Calculated properties

* WAs (space group I41md): GGA-PBEsol formation enthalpy 0.1 eV/atom
* Rb2SnTe5 (space group Fmmm), Sb-for-Te substitution (6-fold site), 1 in 20: r²SCAN (remark: doubtful: the k-mesh, or the interpolation on it, may be too coarse) a-axis lattice constant 12.36 Å, lattice parameter b 12.73 Å
* LaIr2GeP (space group P4/nmm), neutral Ir vacancy (5-fold site), 30-atom cell: r²SCAN+SOC DOS within ~0.4 eV of EF 0.489 states/eV per atom
* In2AuCoSb2 (space group R-3m), (11-20) slab, 6.7 Å film: GGA-PBEsol surface energy per unit area 0.8 J m⁻²
* Hf2Pt9Zn (space group P4/mmm), Zr-for-Hf substitution, 1 in 8: r²SCAN a-axis lattice constant 3.984 Å, lattice constant c 11.83 Å, mean dopant-site bond length (CN = 12) 2.826 Å, volume change per atom 0.105 %
* LiCrS2 (space group C2/m), neutral native Li interstitial, 32-atom cell: HSE calculated HOMO-LUMO gap 0.000 eV, total spin magnetic moment of the cell 0.999 μ_B, highest spin magnetic moment among all atomic sites 3.021 μ_B
* TiVO4 (space group Pmma), (100) slab, 5.7 Å film: HISS magnetic moment 0.2 μB/atom
* La2PdCuGe2 (space group P-6m2), (11-20) slab, 4.3 Å film: optB88-vdW work function Φ 3.6 eV